Computed values

## MnB$_2$ [No. 191], (0001)-plane biaxial strain: +3%, cell clamped out of plane
PBEsol results
average nearest-neighbor distance: 1.947 Å
min. Mn–1NN distance: 2.288 Å
longest Mn bond length in the first coordination shell: 2.288 Å

## tetragonal perovskite SrRuO$_3$ [No. 140], +3% [110] uniaxial strain, lateral dimensions fixed
PBE results
average nearest-neighbor distance: 2.130 Å
min. O–1NN distance: 1.999 Å
longest O bond length in the first coordination shell: 2.054 Å

## K3RbSeTe4 [Imm2], -1.5% biaxial strain in the (001) plane, other dimensions held
PBE results
average nearest-neighbor distance: 3.072 Å
min. Rb–1NN distance: 3.515 Å

## ordered In$_{0.5}$Ga$_{1.5}$O$_3$ [No. 146], at the lattice parameters of InAl$_3$O$_6$
PBEsol results
average nearest-neighbor distance: 1.897 Å
average distance from the Ga site to its 6 nearest neighbors: 1.951 Å

## NbZrO$_4$ [No. 115], (001)-plane biaxial strain: +2.4%, cell clamped out of plane
PBEsol results
average nearest-neighbor distance: 2.079 Å
min. Zr–1NN distance: 2.094 Å
longest Zr bond length in the first coordination shell: 2.094 Å

## ordered CoGe$_{0.25}$Si$_{0.75}$ [No. 146], [0001], [11-20] shear strain component = +1.2%
PBEsol results
average nearest-neighbor distance: 2.309 Å
min. Co–1NN distance: 2.295 Å
longest Co bond length in the first coordination shell: 2.777 Å

## FePS$_4$, nanosheet, at the lattice parameters of NiPS$_4$
LDA results
average nearest-neighbor distance: 2.081 Å
geometric thickness (center to center of the outermost atoms): 3.304 Å
average distance from the Fe site to its 6 nearest neighbors: 2.261 Å

## HfSn3Se8, sheet, +2% biaxial strain in its plane
PBEsol results
average nearest-neighbor distance: 2.706 Å
geometric thickness (center to center of the outermost atoms): 3.161 Å
min. Sn–1NN distance: 2.712 Å
longest Sn bond length in the first coordination shell: 2.777 Å

## SrMnSbF [P4/nmm], +3% uniaxial strain along [001], other dimensions held
PBEsol results
average nearest-neighbor distance: 2.588 Å
min. Mn–1NN distance: 2.671 Å
longest Mn bond length in the first coordination shell: 2.976 Å

## PdAu$_2$InSn [No. 156], at the lattice parameters of CoAu$_2$InSn
PBE results
average nearest-neighbor distance: 2.726 Å
average distance from the Pd site to its 6 nearest neighbors: 2.842 Å

## tetragonal YMn2Ge2C [P4/mmm], +2.25% shear strain between [100] and [001]
PBE results
average nearest-neighbor distance: 2.250 Å
min. Mn–1NN distance: 1.958 Å
longest Mn bond length in the first coordination shell: 1.959 Å

## Sc$_2$Ni$_2$SnSe [No. 160], at the lattice parameters of Sc$_2$Ni$_2$SnTe
PBEsol results
average nearest-neighbor distance: 2.585 Å
average distance from the Se site to its 4 nearest neighbors: 2.611 Å

## NiSe, nanosheet, biaxial strain ε$_∥$ = +2%
PBEsol results
average nearest-neighbor distance: 2.311 Å
geometric thickness (center to center of the outermost atoms): 2.523 Å
min. Ni–1NN distance: 2.311 Å
longest Ni bond length in the first coordination shell: 2.738 Å

## ZrMoCl$_4$ [No. 10], at the lattice parameters of VMoCl$_4$
rev-vdW-DF2 results
average nearest-neighbor distance: 2.517 Å
average distance from the Zr site to its 6 nearest neighbors: 2.574 Å

## WMo$_3$S$_3$Te$_5$ [No. 8], [010], [001] shear strain component = +2.4%
r2SCAN+rVV10 results
average nearest-neighbor distance: 2.527 Å
min. W–1NN distance: 2.381 Å
longest W bond length in the first coordination shell: 2.381 Å

## ZrMoS$_4$ [No. 187], +1.6% [0001] uniaxial strain, lateral dimensions fixed
PBE+D3(BJ) results
average nearest-neighbor distance: 2.486 Å
min. Zr–1NN distance: 2.526 Å
longest Zr bond length in the first coordination shell: 2.526 Å

## rhombohedral double perovskite Ba$_2$BiTaO$_6$, +2% [1-100] uniaxial strain, lateral dimensions fixed
PBE results
remark: doubtful: the cells may differ in a second way, such as a distortion that only some of them made, so their differences needn't come from the stated change
average nearest-neighbor distance: 2.203 Å
min. Bi–1NN distance: 2.377 Å
longest Bi bond length in the first coordination shell: 2.398 Å

## Sn$_2$PbSi [No. 115], at the lattice parameters of Sn$_2$GeSi
r2SCAN results
average nearest-neighbor distance: 2.581 Å
average distance from the Pb site to its 4 nearest neighbors: 2.734 Å

## Ti$_2$WSi$_2$Ge$_4$ [No. 5], +2.4% [010] uniaxial strain, lateral dimensions fixed
r2SCAN results
average nearest-neighbor distance: 2.603 Å
min. W–1NN distance: 2.604 Å
longest W bond length in the first coordination shell: 2.877 Å

## ordered Hf$_{0.25}$Ti$_{0.75}$N [No. 65], (100)-plane biaxial strain: +3%, cell clamped out of plane
r2SCAN results
average nearest-neighbor distance: 2.189 Å
min. Ti–1NN distance: 2.176 Å
longest Ti bond length in the first coordination shell: 2.225 Å

## FePt [No. 221], at the lattice parameters of FeCo
PBE results
average nearest-neighbor distance: 2.461 Å
average distance from the Pt site to its 8 nearest neighbors: 2.461 Å

## ordered HgS$_{0.5}$Se$_{0.5}$ [No. 166], at the lattice parameters of Pb$_2$SSe
PBEsol results
average nearest-neighbor distance: 2.983 Å
average distance from the Hg site to its 6 nearest neighbors: 3.001 Å

## CrS2, sheet
PBE results
average nearest-neighbor distance: 2.349 Å
geometric thickness (center to center of the outermost atoms): 2.737 Å
unit cell dimension a: 3.307 Å
average distance from the S site to its 3 nearest neighbors: 2.349 Å

## HfSi$_2$N$_4$ [No. 74], at the lattice parameters of GeSi$_2$N$_4$
PBEsol results
average nearest-neighbor distance: 1.790 Å
average distance from the Hf site to its 6 nearest neighbors: 2.043 Å

## MoTe$_2$, nanosheet, in-plane uniaxial ε = -0.8%, ⊥ shortest lattice translation
PBEsol results
average nearest-neighbor distance: 2.700 Å
geometric thickness (center to center of the outermost atoms): 3.620 Å
min. Mo–1NN distance: 2.700 Å
longest Mo bond length in the first coordination shell: 2.706 Å
in-plane strain perpendicular to the loading direction: 0.179 %

## spinel ZnCr$_2$S$_4$, (001)-plane biaxial strain: -2.4%, cell clamped out of plane
PBE results
average nearest-neighbor distance: 2.324 Å
min. Cr–1NN distance: 2.371 Å
longest Cr bond length in the first coordination shell: 2.384 Å

## WMo3S3Se5 [P3m1], +3% shear strain between [0001] and [1-100]
PBE+D3(BJ) results
average nearest-neighbor distance: 2.475 Å
min. Mo–1NN distance: 2.407 Å
longest Mo bond length in the first coordination shell: 2.525 Å

## Rb$_4$PtPdF$_{12}$ [No. 166], at the lattice parameters of Cs$_4$PtPdF$_{12}$
PBE results
average nearest-neighbor distance: 2.252 Å
average distance from the Rb site to its 12 nearest neighbors: 3.281 Å

## GaIn$_2$N$_3$ [No. 156], at the lattice parameters of GaSc$_2$N$_3$
PBE results
average nearest-neighbor distance: 2.022 Å
average distance from the In site to its 4 nearest neighbors: 2.102 Å

## Y$_2$InGaO$_6$ [No. 187], (0001)-plane biaxial strain: +2%, cell clamped out of plane
PBEsol results
average nearest-neighbor distance: 2.082 Å
min. Ga–1NN distance: 1.860 Å
longest Ga bond length in the first coordination shell: 2.114 Å

## InGa$_4$As$_2$Sb$_3$ [No. 160], (0001)-plane biaxial strain: +3%, cell clamped out of plane
PBEsol results
average nearest-neighbor distance: 2.592 Å
min. In–1NN distance: 2.680 Å
longest In bond length in the first coordination shell: 2.854 Å

## LiCrRu$_2$ [No. 225], (001)-plane biaxial strain: +1%, cell clamped out of plane
PBE results
average nearest-neighbor distance: 2.539 Å
min. Cr–1NN distance: 2.539 Å
longest Cr bond length in the first coordination shell: 2.539 Å